Computed values

Compound & Space group & Case & Functional & Remark & Result \\
\hline
HfO₂ on (001) silicon & - & O atom (bonded to 2 Si at 1.64 to 1.74 Å with an angle of 148°; 1.7 Å from the defect's centre; 0.2 Å into the amorphous HfO2 from the interface) at a Si dangling bond (backed by two Si and one O) (charge -1; 0.1 Å into the Si from the interface) in a stack & PBEsol ΔSCF on HSE06 geometries & atoms' shifts narrowly missed their lab check; one small model of the interface & core-level O 1s binding-energy shift (relative to the mean line inside the amorphous HfO2 without the defect) 0.11 eV; initial-state part of the O 1s shift (relative to the mean line inside the amorphous HfO2 without the defect) 0.23 eV; final-state (screening) part of the O 1s shift (relative to the mean line inside the amorphous HfO2 without the defect) -0.12 eV \\
Si₄O₅N₂ on (001) silicon & - & O atom (bonded to 2 Si at 1.59 to 1.66 Å with an angle of 149°; 2.7 Å from the defect's centre; 0.7 Å into the amorphous Si4O5N2 from the interface) at a regular Si-Si bond with added F (charge -1; 1.0 Å into the Si from the interface) in a stack & PBEsol ΔSCF on HSE06 geometries & atoms' shifts narrowly missed their lab check; one small model of the interface; atoms move off their sites; a bond of the stack has broken & core-level O 1s binding-energy shift (relative to the same atom without the defect) -0.84 eV; initial-state part of the O 1s shift (relative to the same atom without the defect) -1.12 eV; final-state (screening) part of the O 1s shift (relative to the same atom without the defect) 0.28 eV \\
a-Al₂O₃/(2̄01) β-Ga₂O₃ heterostructure & - & O atom (bonded to 2 Al at 1.82 to 1.90 Å and 2 Ga at 2.17 to 2.20 Å; 5.0 Å from the defect's centre; 1.2 Å into the amorphous Al2O3 from the interface) at interstitial H (charge +1; 0.5 Å into the amorphous Al2O3 from the interface) in a stack & r2SCAN ΔSCF on HSE06 geometries & atoms' shifts narrowly missed their lab check; one small model of the interface; the glass has partly ordered; includes this model's interface dipole & core-level O 1s binding-energy shift (relative to the mean line inside the β-Ga2O3 without the defect) 0.55 eV \\
amorphous In-Ga-O with In:Ga = 1:1 & - & O atom (neighbours Ga at 1.93 Å (which has 4 O), In at 2.12 Å (4 O), In at 2.18 Å (5 O), In at 2.42 Å (6 O); 2.65 Å from the defect) at an O vacancy with one H 4.3 Å away (charge -1; as H on metal; the missing O was bonded to 1 In and 2 Ga; the metals nearest to the vacant site are Ga at 1.6 Å, Ga at 1.7 Å, In at 1.8 Å, Ga at 2.7 Å and Ga at 4.2 Å) & r2SCAN ΔSCF & not checked against measurements; a learned potential made the glass; metals trap two of the electrons, and in HSE06 such forms are almost never as stable as charge +1; without the cell's charged background, about 0.2 eV higher per unit of positive charge & core-level O 1s binding-energy shift (relative to its element's mean in the defect-free film) 0.40 eV \\
amorphous In-Zn oxide (In:Zn = 1:5) & - & O atom (of a hydroxyl; neighbours Zn at 1.99 Å (which has 4 O), Zn at 2.07 Å (4 O), In at 2.17 Å (5 O); H at 1.022 Å; 1.02 Å from the defect) at interstitial H (charge +1; as a hydroxyl; nearest metals Zn at 2.4 Å, Zn at 2.5 Å, Zn at 2.5 Å, Zn at 2.6 Å and In at 2.7 Å) & LAK ΔSCF on r2SCAN geometries & a learned potential made the glass; without the cell's charged background, about 0.2 eV higher per unit of positive charge & core-level O 1s binding-energy shift (relative to its element's mean in the defect-free film) 1.44 eV \\
amorphous In-Zn-O with In:Zn = 2:1 & - & O atom (neighbours Zn at 1.95 Å (which has 4 O), Zn at 1.99 Å (4 O), In at 2.14 Å (5 O), In at 2.52 Å (6 O); 3.9 Å from the defect) at an O vacancy (charge +2; the missing O was bonded to 4 In; nearest metals In at 2.3 Å, In at 2.4 Å, In at 2.5 Å, In at 2.8 Å and Zn at 3.4 Å) & r2SCAN ΔSCF & not checked against measurements; a learned potential made the glass; without the cell's charged background, about 0.2 eV higher per unit of positive charge & core-level O 1s binding-energy shift (relative to its element's mean in the defect-free film) 0.16 eV \\
SiO₂ on (110) silicon & - & O atom (bonded to 1 B at 1.35 Å and 1 Si at 1.60 Å with an angle of 151°; bonded to the added B; 4.2 Å into the amorphous SiO2 from the interface) at a Si dangling bond (backed by three O) with B in place of the Si (charge 0; 4.1 Å into the amorphous SiO2 from the interface) in a stack & r2SCAN ΔSCF on HSE06 geometries & atoms' shifts narrowly missed their lab check; one small model of the interface & core-level O 1s binding-energy shift (relative to the mean line inside the amorphous SiO2 without the defect) 0.02 eV \\
amorphous In-Ga-Zn oxide (In:Ga:Zn = 4:1:1) & - & O atom (neighbours Zn at 1.91 Å (which has 4 O), In at 2.06 Å (5 O), In at 2.19 Å (4 O); 3.68 Å from the defect) at an O vacancy holding one H (charge -1; as H on metal; the missing O was bonded to 3 In and 1 Zn; nearest metals In at 1.9 Å, Zn at 2.2 Å, In at 2.3 Å, In at 2.5 Å and Ga at 3.2 Å) & HSE06 ΔSCF on r2SCAN geometries & not checked against measurements; a learned potential made the glass; it may ionize in a larger cell; metals trap two of the electrons, and in HSE06 such forms are almost never as stable as charge +1; without the cell's charged background, about 0.2 eV higher per unit of positive charge & core-level O 1s binding-energy shift (relative to its element's mean in the defect-free film) -1.01 eV \\
amorphous Ga-Zn-O with Ga:Zn = 1:1 & - & O atom (neighbours Ga at 1.84 Å (which has 3 O), Ga at 1.87 Å (4 O), Zn at 2.09 Å (4 O); 2.07 Å from the defect) at an O vacancy holding one H (charge +1; as H on metal; the missing O was bonded to 2 Ga and 1 Zn; nearest metals Ga at 1.5 Å, Ga at 2.1 Å, Zn at 2.3 Å, Ga at 3.3 Å and Ga at 3.4 Å) & LAK ΔSCF on r2SCAN geometries & not checked against measurements; a learned potential made the glass; without the cell's charged background, about 0.2 eV higher per unit of positive charge & core-level O 1s binding-energy shift (relative to its element's mean in the defect-free film) 0.08 eV \\
InGaZnO₄ (amorphous, quench rate = 3 K/ps) & - & O atom (neighbours Ga at 1.84 Å (which has 3 O), Ga at 1.85 Å (5 O), In at 2.24 Å (6 O); 3.25 Å from the defect) at an O vacancy holding one H (charge -1; as H on metal; the missing O was bonded to 2 Ga and 2 Zn; nearest metals Ga at 1.6 Å, Zn at 1.7 Å, Zn at 2.0 Å, Ga at 2.5 Å and Zn at 3.4 Å) & HSE06 ΔSCF on r2SCAN geometries & not checked against measurements; a learned potential made the glass; it may ionize in a larger cell; metals trap two of the electrons, and in HSE06 such forms are almost never as stable as charge +1; without the cell's charged background, about 0.2 eV higher per unit of positive charge & core-level O 1s binding-energy shift (relative to its element's mean in the defect-free film) -0.83 eV \\
α-cristobalite SiO₂ (101) with silanol number αOH = 4.9 nm⁻² (single silanols) & - & O atom (in C4H10AlO3; bonded to O and Al; accepting an H bond from O) of the adsorbed product of the step O-AlEt2* + O3 → O-AlEt(OOOEt)* (earlier: AlEt3 monomer binds at O-H and loses Et as C2H6), coverage 0.61 per nm² & PBEsol ΔSCF on r2SCAN+rVV10 geometries & not checked against measurements; the product may have lower forms & core-level O 1s binding-energy shift (relative to O bonded to O in gaseous O3) -4.14 eV \\
amorphous In-Zn-O with In:Zn = 5:1 & - & O atom (neighbours Zn at 2.03 Å (which has 4 O), In at 2.12 Å (5 O), In at 2.20 Å (6 O), In at 2.38 Å (5 O); 3.1 Å from the defect) at an O vacancy holding one H (charge +1; as H on metal; the missing O was bonded to 3 In; nearest metals In at 1.9 Å, In at 2.0 Å, In at 2.1 Å, In at 3.6 Å and In at 3.7 Å) & LAK ΔSCF on r2SCAN geometries & not checked against measurements; a learned potential made the glass; without the cell's charged background, about 0.2 eV higher per unit of positive charge & core-level O 1s binding-energy shift (relative to its element's mean in the defect-free film) 0.21 eV \\
rhombohedral perovskite lanthanum aluminum oxide & - & Hf_Al defect, charge +1, atom: O with 1 Al at 1.85 Å, 1 Hf at 2.02 Å and 4 La at 2.53 to 3.01 Å, 2.0 Å from the defect & r2SCAN ΔSCF & such values missed their lab check & core-level O 1s binding-energy shift (relative to the perfect crystal) 0.42 eV; initial-state part of the O 1s shift (relative to the perfect crystal) 0.52 eV; final-state (screening) part of the O 1s shift (relative to the perfect crystal) -0.10 eV \\
Si2N2O & Cmc21 & Cu on Si's site, charge -3, atom: O with 1 Si at 1.55 Å and 1 Cu at 2.03 Å, 2.0 Å from the defect & r2SCAN ΔSCF & such values missed their lab check & core-level O 1s binding-energy shift (relative to the perfect crystal) -4.90 eV; initial-state part of the O 1s shift (relative to the perfect crystal) -4.32 eV; final-state (screening) part of the O 1s shift (relative to the perfect crystal) -0.58 eV \\
bixbyite In2O3 & Ia-3 & C on O's site next to Zn on In's site, charge +3, on the In site with 6 O at 2.13 to 2.23 Å, atom: O with 1 C at 1.29 Å and 2 In at 2.28 to 2.35 Å, 1.3 Å from the defect & PBEsol ΔSCF on r2SCAN geometries & such values missed their lab check & core-level O 1s binding-energy shift (relative to the perfect crystal) 3.21 eV \\
amorphous In-Ga-O with In:Ga = 3:1 & - & O atom (neighbours In at 2.14 Å (which has 4 O), In at 2.15 Å (5 O), In at 2.29 Å (5 O), In at 2.37 Å (6 O)), defect-free, quenched sample 6 & HSE06 ΔSCF on r2SCAN geometries & not checked against measurements; a learned potential made the glass & core-level O 1s binding-energy shift (relative to its element's mean in the defect-free film) 0.59 eV \\
W(110)/monoclinic HfO₂(010)/W(110) stack & - & O atom (bonded to 1 Si at 1.86 Å and 3 W at 2.09 to 2.31 Å; bonded to the added Si; 1.4 Å outside the electrode's outer plane) at Si on Hf's site (2.8 Å into the monoclinic HfO2(010) from the electrode's outer plane) in a stack & LAK ΔSCF on r2SCAN geometries & atoms' shifts narrowly missed their lab check; one small model of the interface; includes a wider rearrangement of the stack; atoms move off their sites; the shift's zero is unsure by a few tenths of an eV & core-level O 1s binding-energy shift (relative to the mean line 3 to 5.5 Å from the metal in the monoclinic HfO2(010) without the defect) 0.19 eV \\
amorphous SiO₂ with an amorphous ZrO₂ overlayer & - & O atom (bonded to 3 Zr at 2.00 to 2.39 Å; 1.6 Å from the defect's centre; 2.0 Å into the amorphous ZrO2 from the interface) at an O vacancy (charge +1; spin moment 1 μB; 2.8 Å into the amorphous ZrO2 from the interface) in a stack & HSE06 ΔSCF & atoms' shifts narrowly missed their lab check; one small model of the interface; the mean of any spin-split line; includes a wider rearrangement of the stack; atoms move off their sites & core-level O 1s binding-energy shift (relative to the mean line inside the amorphous ZrO2 without the defect) -0.23 eV \\
clean (110) surface of molybdenum & - & O atom (bonded to H and Si, and to Mo of the surface) of intact adsorbed SiMe3(OH), coverage 0.89 per nm² & PBEsol ΔSCF on r2SCAN+rVV10 geometries & not checked against measurements & core-level O 1s binding-energy shift (relative to O bonded to H and Si in gaseous SiMe3(OH), after adding the adsorbate-free surface's work function) -0.66 eV \\
amorphous In₃GaZn₂O₈ with an amorphous Al₂O₃ overlayer & - & O atom (bonded to 1 H at 0.99 Å, 1 Al at 1.99 Å, 1 Zn at 2.07 Å and 1 In at 2.39 Å; bonded to the added H; 0.7 Å into the amorphous In3GaZn2O8 from the interface) at an In vacancy with added 2 H (charge +1; 1.5 Å into the amorphous In3GaZn2O8 from the interface) in a stack & HSE06 ΔSCF & atoms' shifts narrowly missed their lab check; one small model of the interface; includes a wider rearrangement of the stack & core-level O 1s binding-energy shift (relative to the mean line inside the amorphous In3GaZn2O8 without the defect) 1.42 eV \\
amorphous InGaZnO₄ with an amorphous SiO₂ overlayer & - & O atom (bonded to 1 Zn at 1.96 Å and 2 In at 2.09 to 2.11 Å; 1.5 Å from the defect's centre; 2.3 Å into the amorphous InGaZnO4 from the interface) at a Ga vacancy with added H (charge -2; 3.0 Å into the amorphous InGaZnO4 from the interface) in a stack & r2SCAN ΔSCF on HSE06 geometries & atoms' shifts narrowly missed their lab check; one small model of the interface; includes a wider rearrangement of the stack & core-level O 1s binding-energy shift (relative to the same atom without the defect) -0.35 eV \\
amorphous In-Ga-Zn-O (In:Ga:Zn = 3:2:1) & - & O atom (of a hydroxyl; neighbours Zn at 2.01 Å (which has 5 O), Zn at 2.09 Å (6 O), Zn at 2.40 Å (6 O); H at 0.965 Å; 0.97 Å from the defect) at interstitial H (charge -1; as a hydroxyl; nearest metals Zn at 2.4 Å, Zn at 2.6 Å, Ga at 2.7 Å, In at 2.7 Å and In at 3.0 Å) & r2SCAN ΔSCF & a learned potential made the glass; metals trap two of the electrons, and in HSE06 such forms are almost never as stable as charge +1; includes a lasting rearrangement of the glass; without the cell's charged background, about 0.2 eV higher per unit of positive charge & core-level O 1s binding-energy shift (relative to its element's mean in the defect-free film) 0.64 eV \\
amorphous InGa₃Zn₂O₈ with an amorphous Al₂O₃ overlayer & - & O atom (bonded to 1 H at 1.00 Å and 2 Al at 1.78 to 1.86 Å; bonded to the added H; 1.9 Å into the amorphous Al2O3 from the interface) at an O vacancy with added 2 H (charge +4; 0.4 Å into the amorphous Al2O3 from the interface) in a stack & HSE06 ΔSCF & atoms' shifts narrowly missed their lab check; one small model of the interface; includes a wider rearrangement of the stack; an unsure alignment; the passivant doesn't stay bonded at the defect & core-level O 1s binding-energy shift (relative to the same atom without the defect) 2.39 eV \\
amorphous In-Ga-Zn-O (In:Ga:Zn = 1:3:2) & - & O atom (neighbours Ga at 1.78 Å (which has 4 O), Zn at 1.91 Å (5 O), Zn at 1.93 Å (3 O); 2.75 Å from the defect) at an O vacancy holding one H (charge -1; as H on metal; the missing O was bonded to 2 Ga and 1 Zn; nearest metals Ga at 1.5 Å, Ga at 1.7 Å, Zn at 2.3 Å, Ga at 3.2 Å and Ga at 3.3 Å) & LAK ΔSCF on r2SCAN geometries & not checked against measurements; a learned potential made the glass; metals trap two of the electrons, and in HSE06 such forms are almost never as stable as charge +1; without the cell's charged background, about 0.2 eV higher per unit of positive charge & core-level O 1s binding-energy shift (relative to its element's mean in the defect-free film) -0.49 eV \\